Simulation summary

compound & system & functional & remark & Hf 4f7/2 BE shift from the substrate signal [eV] & Hf 4f7/2 XPS shift due to initial-state effects, measured from the substrate's own peak [eV] & core-hole screening contribution to the Hf 4f7/2 BE shift relative to the substrate signal [eV] \\
\hline
hydroxylated monoclinic HfO$_{2}$(-111) surface (2.3 terminal OH/nm², 2.3 bridging OH/nm²) & surface Hf atom (bonded to 6 O, and to O of the adsorbate; 2.0 Å below the adsorbate-free surface's top heavy atom) beside reacted COS (turned into CHO2S (with OH from the slab, on Hf)), 0.76 nm⁻² coverage & r2SCAN ΔSCF on r2SCAN+rVV10 geometries & its lab check passed, but had no case like this; other products may be lower; less sure for a transition metal in a compound & 0.18 & 0.13 & 0.05 \\